WC run on AuAl (No. 140), Si_Al center, 1 of 16 replaced (remark: doubtful: it includes the strain energy of another functional's geometry) finished: substitution energy = 0.5 eV
optPBE-vdW run on Nb5W2 (100) surface (No. 139), slab thickness = 8.0 Å finished: work function = 4.0 eV